DFT results

Ba4Ag3Ga (Pmm2, #25), neutral Ba vacancy (next to 5 Ag and 2 Ga), supercell of 32 atoms
functional: BLYP
DOS near EF (about ±0.4 eV): 0.778 states/eV per atom

Sr3CaRh8 (Cm, #8), neutral Rh vacancy (site 2 of 4), supercell of 36 atoms
functional: DFT-r2SCAN
remark: doubtful: the average over energy may be far from the value at the Fermi level itself, and can even change the other way
DOS near EF (about ±0.4 eV): 0.965 states/eV per atom

W2B (I4/mcm, #140), Fe replacing W, doped with 6.25% iron
functional: BEEF-vdW
DOS near EF (about ±0.4 eV): 0.536 states/eV per atom
degree of spin polarisation around EF: -7.83 %
net magnetic moment of the simulation cell (spin only): 1.545 μ_B
max. atomic spin moment ms: 1.662 μ_B

PdTi2Ge2 (P4/mbm), Pb substituting for Ge, 12.5% Pb
functional: DFT-PBEsol
DOS near EF (about ±0.4 eV): 0.732 states/eV per atom

LaIrAl2 (R3m, #160), In replacing Al (site 2 of 2), site fraction 1/16
functional: MGGAC
DOS near EF (about ±0.4 eV): 0.636 states/eV per atom

TaMn2Ga (P4/mmm, #123), Li replacing Ga, site fraction 1/8
functional: DFT-PBEsol
DOS near EF (about ±0.4 eV): 0.676 states/eV per atom
degree of spin polarisation around EF: -57.27 %
net magnetic moment of the simulation cell (spin only): 18.33 μ_B
max. atomic spin moment ms: 1.431 μ_B

Cu10Sn3 (P63/m, #176)
functional: MS0
DOS near EF (about ±0.4 eV): 0.221 states/eV per atom

CaZrIr4Si4 (P4/mmm, #123), Al replacing Si (site 2 of 2), site fraction 1/16
functional: DFT-PBEsol
DOS near EF (about ±0.4 eV): 0.324 states/eV per atom

NbVC (C2/m)
functional: optPBE-vdW
DOS near EF (about ±0.4 eV): 0.624 states/eV per atom

Zr2MoSi6 (C222, #21)
functional: rMS-RPBEl
DOS near EF (about ±0.4 eV): 0.279 states/eV per atom

Ba3Sr5Mg (Imm2)
functional: TPSS
DOS near EF (about ±0.4 eV): 1.322 states/eV per atom

Ba2Nb5O9 (P4/mmm, #123), C replacing O (site 1 of 4), site fraction 1/18
functional: DFT-HSE06
DOS near EF (about ±0.4 eV): 0.166 states/eV per atom

ZrTi6Sn4 (R-3m, #166)
functional: WC
DOS near EF (about ±0.4 eV): 1.066 states/eV per atom

HfZrAu2Ge4 (P4mm), neutral Au-on-Hf antisite, 32-atom cell
functional: r2SCAN+SOC
DOS near EF (about ±0.4 eV): 0.382 states/eV per atom

YRhAu2 (P4/mmm, #123), neutral Ar at an interstitial site, supercell of 32 atoms
functional: DFT-r2SCAN
DOS near EF (about ±0.4 eV): 0.363 states/eV per atom

Y8SiAs4S3 (R-3m, #166)
functional: SCAN+rVV10
DOS near EF (about ±0.4 eV): 0.223 states/eV per atom

RuZn4 (I4/m, #87), Cd replacing Zn, site fraction 1/20
functional: DFT-r2SCAN
DOS near EF (about ±0.4 eV): 0.341 states/eV per atom

MoAl5 (P6322, #182)
functional: HISS
DOS near EF (about ±0.4 eV): 0.146 states/eV per atom

Hf2GaN (R3m, #160)
functional: DFT-PBEsol
DOS near EF (about ±0.4 eV): 0.337 states/eV per atom

Ir3PtNi4Si8 (Pm), neutral Ni vacancy (site 2 of 4), 32-atom cell
functional: DFT-PBEsol
DOS near EF (about ±0.4 eV): 0.273 states/eV per atom

Fe3Co5Ni2 (Cm, #8)
functional: DFT-r2SCAN
DOS near EF (about ±0.4 eV): 0.845 states/eV per atom
degree of spin polarisation around EF: -68.48 %
max. atomic spin moment ms: 2.737 μ_B

WPdNi4 (F-43m, #216), neutral Ni-on-Pd antisite defect, supercell of 24 atoms
functional: DFT-HSE06
DOS near EF (about ±0.4 eV): 0.562 states/eV per atom

Ti3SnN (Cmcm)
functional: DFT-HSE06
DOS near EF (about ±0.4 eV): 0.444 states/eV per atom

NbVP (P31m), Mn substituting for V, 1 in 9
functional: r2SCAN+rVV10
DOS near EF (about ±0.4 eV): 0.542 states/eV per atom